Calculated properties

BEEF-vdW on rev-vdW-DF2 geometries predicts that an ordered monolayer of the amine C8H19N (R-NH2 → RNH2*, R = octyl) on bare tetragonal SrTiO3(001), TiO2-ended (3.3 molecules per nm², 1 per cell) (remark: not checked against measurements) has a grafting energy per molecule from the vapour onto the ungrafted surface (favourable when negative) of -1.43 eV.
binary-encounter-Bethe (BEB) theory on G0W0 levels//ωB97X-D3(BJ) predicts that gaseous Mo(dmae)2 (name: bis(2-dimethylaminoethoxo)molybdenum) (remark: not checked against measurements; a ground state's spin is unsure) has a total EI cross section (8 eV) of 0.960 Å², a total EI cross section (10 eV) of 2.55 Å², a total EI cross section (12 eV) of 4.69 Å², a total EI cross section (15 eV) of 8.74 Å², a total EI cross section (20 eV) of 17.0 Å² and a total EI cross section (30 eV) of 28.9 Å².
HSE06 on r2SCAN geometries gives interstitial F at the Si-core 90° Lomer dislocation in silicon carbide in F-43m, No. 216 (Burgers vector 1/2⟨110⟩, line along ⟨110⟩, glide plane (001), core structure: 5/7 ring, one defect per 12.3 Å of line) (remark: the same calculation in r2SCAN missed its lab check in Si; the crystal between the cell's cores is strongly sheared) a binding energy to the dislocation (positive = attractive) at a Fermi level 0.34 eV above the VBM of 4.83 eV and a binding energy to the dislocation (positive = attractive) at a Fermi level 2.18 eV above the VBM of 3.12 eV.
PBEsol predicts that the band of the O-H stretch of weakly hydrogen-bonded OH bonded to Si (one mode per cell) at the reacting site after the step Zn-O-H* + Hf(NMe2)4 → Zn-O-Hf(NMe2)3* + HNMe2 (earlier: ZnMe2 binds at O-H and loses Me as CH4, then H2O replaces the grafted group's Me with OH, releasing CH4) on α-cristobalite SiO<sub>2</sub>(101) with a single-silanol density of 4.9 nm⁻² (1.6 nm² per periodic cell) (remark: the product may have lower forms) has a bond length averaged over the stretching bonds of 0.991 Å.
RPBE-D3(0) on r2SCAN+rVV10 geometries predicts that one HCl molecule on free-standing graphene with a hexavacancy formed by removing one six-membered ring (remark: r2SCAN+rVV10 missed its lab check on the few such cases measured; the molecule can also react with the sheet) has an E<sub>ad</sub> at the equilibrium physisorption distance (negative means bound) of -0.235 eV.
HSE06 ΔSCF on r2SCAN+rVV10 geometries gives a surface Ti atom (bonded to 4 O, and to O of the adsorbate; 1.5 Å below the adsorbate-free surface's top heavy atom) beside the adsorbed product of the step OH* + EtOH → OEt* + H2O on hydroxylated anatase TiO<sub>2</sub>(001) surface (4.7 terminal OH/nm²) (surface coverage 0.78 nm⁻²) (remark: the real surface's full reconstruction is left out; the product may have lower forms; less sure for a transition metal in a compound) a Ti 2p3/2 binding energy shift relative to the substrate peak of -0.43 eV.
HSE06 predicts that the (C<sub>O</sub>–Sc<sub>Hf</sub>) defect complex in monoclinic hafnium oxide in P2<sub>1</sub>/c, No. 14 (ground-state structure at each charge state q) (remark: the supercell may bias an open shell's anisotropy; its two charges lie on unlike sites or axes; not checked against measurements) has a defect level E(+3/+2) − E<sub>v</sub>, hydrostatic strain with ΔV/V₀ = -1.5% of 2.644 eV, a defect level E(+3/+2) − E<sub>v</sub>, hydrostatic strain with ΔV/V₀ = +1.5% of 2.896 eV, an ε(+3/+2) − E<sub>VBM</sub> at +2% biaxial (001) strain of 2.880 eV, a thermodynamic transition level ε(+3/+2) relative to the valence band maximum, uniaxial stress along [100] giving -1% strain of 2.766 eV and a thermodynamic transition level ε(+3/+2) relative to the valence band maximum, uniaxial stress along [100] giving +1% strain of 2.768 eV.
DD-PBE0 on HSE06 geometries predicts that Co on Zr's site in monoclinic ZrO2 in P21/c (charge +1, spin 2, about C1 symmetry, nucleus: Zr with 7 O at 2.04 to 2.28 Å, 3.15 Å from the atom with the most spin) (remark: a lower, rearranged state exists; the ground state is unsure) has a spin density integrated over the atom's Voronoi cell of 0.000 electrons.
harmonic transition-state theory on rev-vdW-DF2 gives the reaction Si<sub>3</sub>H<sub>8</sub>* → SiH<sub>3</sub>SiHSiH<sub>3</sub>* + H* on Si-terminated TaSi<sub>2</sub>(10-12) precovered with 3.9 N(CH<sub>3</sub>)<sub>2</sub> per nm² (slab cell with a surface area of 1.53 nm²) (remark: this method missed its lab check on clean surfaces' barriers; the surface itself rearranges; the layer rearranges into a higher form than its reference, and a lower one may exist; an adsorbed state may be short-lived; the saddle has no imaginary mode on a rigid slab; the saddle is mainly another motion than the bond's breaking) a log10(k<sub>rev</sub>/s⁻¹) at 300 °C, per site at unit coverages of -0.3.
harmonic transition-state theory on r2SCAN+rVV10//rev-vdW-DF2 predicts that CH<sub>3</sub>CH(CH<sub>3</sub>)OH* dissociation to CH<sub>3</sub>CH(CH<sub>2</sub>)OH* and H* on the Rh(111) surface with 1.9 preadsorbed EtCp ligands per nm² (slab cell with a surface area of 1.57 nm²) (remark: the same calculation in rev-vdW-DF2 missed its lab check on clean surfaces' barriers; any barrier to entering the layer is left out; the slab's lower magnetic state isn't used; may be too fast, as any rise to the separated fragments isn't counted) has a log10(s<sub>r</sub>) at 300 °C, with s<sub>r</sub> the reactive sticking coefficient without blocking by the layer of -2.6.
r2SCAN+rVV10 gives a bilayer of GaSe-type GaInS2 (S-Ga-In-S from the bottom) on ZrS2 in AbC BccB stacking (bottom-up stacking notation, uppercase anions, strained into a commensurate 1×1 cell) (remark: not checked against measurements) an energy of the top of the valence band measured from the vacuum level on the upper side, at 0.21 of the distance from Γ to K of -6.777 eV, a projected weight of the highest-energy valence band state on layer 1 from the bottom of 12 %, a projected weight of the highest-energy valence band state on layer 2 from the bottom of 88 %, an E<sub>CBM</sub> at M w.r.t. the vacuum above the top surface of -5.666 eV, a layer-projected weight of the conduction band minimum (CBM) on layer 1 from the bottom of 99 % and a layer-projected weight of the conduction band minimum (CBM) on layer 2 from the bottom of 1 %.
DD-PBE0 on HSE06 geometries predicts that the (W<sub>Hf</sub>–v<sub>O</sub>) defect complex in ordered Hf<sub>0.5</sub>Zr<sub>0.5</sub>O<sub>2</sub> in Pc, No. 7 (polar orthorhombic phase, Hf and Zr in alternate (001) planes, charge +3, spin 1/2, on the O site with 2 Hf and 2 Zr at a mean 2.19 Å, about C1 symmetry, nucleus: O with 1 W at 1.81 Å, 1 Hf at 2.38 Å and 1 Zr at 2.40 Å, 1.81 Å from the atom with the most spin) (remark: the sign means little, as η is near 1) has a ¹⁷O quadrupole coupling constant of -0.98 MHz.
LAK on r2SCAN geometries predicts that an O atom (bonded to 1 In and 2 Ga at 1.83 to 2.18 Å) in amorphous phase of In-Ga-Zn-O with 2:1:2 cation stoichiometry (pristine structure from quench run 5) (remark: such values missed their lab check; a learned potential made the glass) has a ¹⁷O quadrupolar coupling constant C_Q of 4.72 MHz.
LAK on r2SCAN geometries gives an O atom (bonded to 2 In and 1 Ga at 1.82 to 2.12 Å) in indium gallium oxide (amorphous, 1 In per 1 Ga) (pristine structure from quench run 7) (remark: such values missed their lab check; a learned potential made the glass) a ¹⁷O quadrupolar coupling constant C_Q of 4.49 MHz.
HSE06 predicts that the (Pt<sub>Si</sub>–S<sub>Si</sub>) defect complex in c-silicon (spin state with total moment 1 μB for defect charge -1 and 0 μB for defect charge -2, metastable form of the defect at charge -1) (remark: it has rearranged away from the named sites; one charge is never the lowest (negative U)) has an ε(1-/2-) − E<sub>v</sub> of 0.33 eV and an E<sub>c</sub> − ε(1-/2-) of 0.81 eV.
rev-vdW-DF2//r2SCAN+rVV10 predicts that the etch step (*N)2SiF2 + HF(g) → (*N)SiF3 + *NH (HF breaking the Si-N back bond; once the site has reacted with 1 HF) on β-Si3N4(10-10) with 4.5 NH2 and 4.5 NH per nm² (1.32 nm² cell) (remark: not checked against measurements; other bonds change too) has a relative energy of the product at the best site found (separated reactants as zero) of -1.06 eV.